Simulation summary

PBEsol gives SrZn2InSi (space group I4mm) a bulk elastic modulus of 61 GPa.
PET-OMat-S (machine-learned potential) predicts that NbWSi (space group Pnma) has a bulk elastic modulus of 218 GPa.
PBEsol predicts that Hf2V2C3 (space group I4/mmm) has a bulk elastic modulus of 223 GPa.
MACE-MPA-0 (machine-learned potential) predicts that Hf2GaO (space group R3m) (remark: doubtful: it relaxed to a cell whose proportions differ from the given one's by over 8%) has a bulk elastic modulus of 136 GPa.
HSE06 gives Ru₂Ni₄Al₃Ge₃ (space group I4/mmm) a bulk elastic modulus of 190 GPa.
r2SCAN+D3(BJ) predicts that ZnN₂F₂ (space group C2/m) has a bulk elastic modulus of 27 GPa.
r²SCAN gives SnSi₇ (space group Amm2) a bulk elastic modulus of 86 GPa.
PET-MAD-S 1.6 (machine-learned potential) predicts that NbTi₂RuN₄ (space group P3m1) has a bulk elastic modulus of 261 GPa.
PBEsol gives Co₂FeGa (space group P4/mmm) a bulk elastic modulus of 209 GPa.
HSE06 gives PtAg₄Sn (space group C2/m) a bulk elastic modulus of 107 GPa.
PBEsol predicts that CaRhNiGe₂ (space group I-4m2) has a bulk elastic modulus of 105 GPa.
PBEsol gives W₃NbC₄ (space group Cmm2) a bulk elastic modulus of 375 GPa.
HSE06 predicts that MgZrPtAg (space group F-43m) has a bulk elastic modulus of 128 GPa.
PBEsol gives CdSnAsSb (space group R3m) a bulk elastic modulus of 45 GPa.
MACE-MPA-0+D3(BJ) (machine-learned potential) gives Rb₂ZnSe₂ (space group Ibam) a bulk elastic modulus of 23 GPa.
PET-OMAD-S (machine-learned potential) gives half-Heusler ScNiBi a bulk elastic modulus of 93 GPa.
PBEsol gives HgCd₃Se₂Te₂ (space group Cmm2) a bulk elastic modulus of 46 GPa.
PET-OMat-S (machine-learned potential) predicts that Ba2CaMgN8 (space group C2) has a bulk elastic modulus of 42 GPa.
PET-OMat-S (machine-learned potential) predicts that SrEuPt2Ge6 (space group Amm2) has a bulk elastic modulus of 81 GPa.
PBEsol gives Hf₂Mn₃Ga (space group R-3m) a bulk elastic modulus of 199 GPa.
MACE-MPA-0 (machine-learned potential) gives Ti₂GeO₆ (space group P-31m) a bulk elastic modulus of 210 GPa.
MACE-MPA-0 (machine-learned potential) gives ZrRhNiCu (space group Pmmm) a bulk elastic modulus of 182 GPa.
PBEsol gives CaLuZn (space group I4mm) a bulk elastic modulus of 41 GPa.
PET-OMAD-S (machine-learned potential) gives ScAgSe₂ (space group P-3m1) a bulk elastic modulus of 71 GPa.